DFT results

r2SCAN+rVV10 with HSE06 band edges predicts that Fm-3m Al(110) on R-3c AlF3(10-14) (remark: this method failed a lab check: a barrier's change between two metals on one substrate) has an electron Schottky barrier of 2.75 eV and a hole Schottky barrier of 8.00 eV.

r2SCAN with HSE06 band edges gives Ga on InAlAs2(001) (remark: this method failed a lab check: a barrier's change between two contacts on one III–V crystal; this method failed a lab check: a barrier's change between two nitrides or other such compounds on Si or Ge) an electron Schottky barrier of 0.658 eV and a hole Schottky barrier of 0.703 eV.

r2SCAN+rVV10 with HSE06 band edges gives the cubic Pd(110)/rhombohedral TiNb3O6(10-11) contact (remark: this method failed a lab check: a barrier's change between two metals on one substrate) an electron Schottky barrier of 0.948 eV and a hole Schottky barrier of 0.400 eV.

r2SCAN+rVV10 with HSE06 band edges predicts that scheelite-type BaWO4(101) with an Ir(111) overlayer has an electron Schottky barrier of 3.20 eV.

r2SCAN+rVV10 with HSE06 band edges predicts that monolayer PtSe2 supported on Bi(01-12) (remark: this method failed a lab check: a barrier's change between two contacts, against spectra) has an electron Schottky barrier of 0.633 eV and a hole Schottky barrier of 1.11 eV.

r2SCAN+rVV10 with HSE06 band edges gives monolayer WS2 supported on Rh(110) (remark: this method failed a lab check: a barrier's change between two contacts, against spectra) an electron Schottky barrier of 0.925 eV and a hole Schottky barrier of 1.14 eV.

r2SCAN+rVV10 with HSE06 band edges gives the hexagonal AlB2(10-11)/hexagonal BaAgSb(11-20) contact (remark: this method failed a lab check: a barrier's change between two metals on one substrate) an electron Schottky barrier of 0.0486 eV and a hole Schottky barrier of 0.306 eV.

r2SCAN+rVV10 with HSE06 band edges predicts that monolayer GeSe supported on CoSi2(110) (remark: the sheet didn't stay whole; this method failed a lab check: a barrier's change between two contacts, against spectra) has an electron Schottky barrier of 1.19 eV and a hole Schottky barrier of 0.684 eV.

r2SCAN+rVV10 with HSE06 band edges gives P-62m Pd2Si(10-10) on P-4m2 AlGaAs2(100) [zincblende (110)] (remark: this method failed a lab check: a barrier's change between two metals on one substrate) an electron Schottky barrier of 1.07 eV and a hole Schottky barrier of 0.680 eV.

r2SCAN+rVV10 with HSE06 band edges gives Pm-3m HoMg(110) on Pmc21 AlGaN2(100) [wurtzite (11-20)], fit 2 (remark: this method failed a lab check: a barrier's change between two metals on one substrate; 4f levels left out) an electron Schottky barrier of 1.83 eV and a hole Schottky barrier of 2.56 eV.

r2SCAN+rVV10 with HSE06 band edges predicts that the hexagonal SrAg5(10-10)/monoclinic SrSiO3(11-1) contact (remark: this method failed a lab check: a barrier's change between two metals on one substrate) has an electron Schottky barrier of 1.14 eV and a hole Schottky barrier of 5.32 eV.

r2SCAN+rVV10 with HSE06 band edges gives the cubic Cu(100)/rhombohedral SrCeN2(10-14) contact (remark: this method failed a lab check: a barrier's change between two metals on one substrate) an electron Schottky barrier of 0.459 eV and a hole Schottky barrier of 1.51 eV.

r2SCAN with HSE06 band edges gives the BAs(110)/Au interface (remark: this method failed a lab check: a barrier's change between two contacts on one III–V crystal; this method failed a lab check: a barrier's change between two nitrides or other such compounds on Si or Ge) an electron Schottky barrier of 1.30 eV and a hole Schottky barrier of 0.464 eV.

r2SCAN with HSE06 band edges gives the GaAs(001)/Lu interface (remark: this method failed a lab check: a barrier's change between two contacts on one III–V crystal; this method failed a lab check: a barrier's change between two nitrides or other such compounds on Si or Ge) an electron Schottky barrier of 0.119 eV and a hole Schottky barrier of 1.11 eV.

r2SCAN+rVV10 with HSE06 band edges gives the cubic Cu(110)/monoclinic As2Se3(010) contact (remark: this method failed a lab check: a barrier's change between two metals on one substrate) an electron Schottky barrier of 1.59 eV and a hole Schottky barrier of 0.376 eV.

r2SCAN+rVV10 with HSE06 band edges gives P42/n Hf3Ge(110) on C2/c PrNbO4(010) (remark: this method failed a lab check: a barrier's change between two metals on one substrate; 4f levels left out) an electron Schottky barrier of 0.941 eV and a hole Schottky barrier of 4.30 eV.